DFT results

At the SevenNet-l3i5 (machine-learned potential) level, neutral V_N (next to 1 Ge) in Zr3Ge3N8 (space group #146) (28-atom cell, from the pure elements) shows an E_form of 1.55 eV.
At the DFT-PBEsol level, a neutral O vacancy (site 6 of 6) in AlGa3O6 (space group Cm) (30-atom cell, from the pure elements) shows an E_form of 4.98 eV.
According to DFT-PBEsol, neutral V_Ta (site 1 of 3) in TaNbCN (space group #6) (24-atom cell, from the pure elements) has an E_form of 2.94 eV.
At the DFT-PBE level, neutral C_i in Nb2CN (space group #44) (32-atom cell, from the pure elements) shows an E_form of 1.55 eV.
At the MS2 level, neutral Ar_i in GeSi9 (space group #160) (40-atom cell, Ge-rich) (remark: doubtful: it includes the strain energy of another functional's geometry) shows an E_form of 5.68 eV.
According to PET-MAD-S 1.6 (machine-learned potential), neutral V_Ge (site 1 of 2) in Ge (space group #96) (24-atom cell, from the pure elements) has an E_form of 2.01 eV.
According to PET-MAD-S 1.6 (machine-learned potential), neutral V_C in Ti3CN2 (space group #139) (30-atom cell, from the pure elements) has an E_form of 1.07 eV.
According to PET-MAD-S 1.6 (machine-learned potential), neutral V_Si (next to 1 Ge and 3 Si) in Si4Ge3Sn (space group #156) (32-atom cell, from the pure elements) has an E_form of 1.05 eV.
At the SevenNet-0 (machine-learned potential) level, neutral V_C (site 1 of 3) in Ta3Nb2C5 (space group #12) (30-atom cell, from the pure elements) shows an E_form of 0.53 eV.
According to DFT-PBEsol, a neutral S-on-Se antisite in Ge3SSeTe (space group Cm) (24-atom cell, from the pure elements) has an E_form of -0.03 eV.
At the DFT-PBEsol level, neutral C_Si (site 5 of 6) in Si6Ge3CSn2 (space group #1) (36-atom cell, from the pure elements) shows an E_form of 3.00 eV.
At the DFT-r2SCAN level, neutral H_i in WMoSe4 (space group #164) (36-atom cell, from the pure elements) (remark: doubtful: it includes the strain energy of another functional's geometry) shows an E_form of 1.37 eV.
According to PET-OMat-S (machine-learned potential), a neutral N vacancy in wurtzite AlN (space group P63mc) (36-atom cell, Al-rich) has an E_form of 1.65 eV.
According to DFT-r2SCAN, neutral Ni_i in Ni23B6 (space group #225) (29-atom cell, B-rich) (remark: doubtful: it includes the strain energy of another functional's geometry) has an E_form of 1.05 eV.
According to PET-OMat-S+D3(BJ) (machine-learned potential), neutral V_S in 2H-WS2 (24-atom cell, S-rich) has an E_form of 3.57 eV.
At the DFT-PBE level, neutral V_Ta in TaAsO5 (space group #129) (28-atom cell, from the pure elements) shows an E_form of 18.49 eV.
At the DFT-PBEsol level, a neutral Hf-on-Pt antisite in HfPtSi2 (space group Pmn21) (32-atom cell, from the pure elements) shows an E_form of 1.06 eV.
At the SevenNet-0+D3(BJ) (machine-learned potential) level, neutral As_Ga (site 2 of 8) in Ga8P3As3Sb2 (space group #6) (32-atom cell, from the pure elements) shows an E_form of 1.05 eV.
At the DFT-PBE level, neutral V_As in Al2AsSb (space group #115) (32-atom cell, from the pure elements) (remark: doubtful: it includes the strain energy of another functional's geometry) shows an E_form of 3.47 eV.
According to DFT (LDA), neutral V_N (site 6 of 6) in GaAlB4N6 (space group #8) (36-atom cell, from the pure elements) (remark: doubtful: it includes the strain energy of another functional's geometry) has an E_form of 5.63 eV.
According to DFT-PBEsol, a neutral C vacancy (next to 4 Hf and 2 Ti) in Hf3Ti3C2N4 (space group Cm) (36-atom cell, from the pure elements) has an E_form of 1.41 eV.
At the SevenNet-l3i5+D3(BJ) (machine-learned potential) level, neutral V_Mg (site 1 of 2) in MgZn2O3 (space group #156) (36-atom cell, from the pure elements) shows an E_form of 8.29 eV.
At the MACE-MPA-0 (machine-learned potential) level, neutral Pb_Ba in Ba2PbTiO6 (space group #99) (40-atom cell, from the pure elements) shows an E_form of 3.74 eV.
At the PET-OMAD-S (machine-learned potential) level, neutral Nb_Sc in ScNbH2 (space group #47) (32-atom cell, from the pure elements) shows an E_form of 0.77 eV.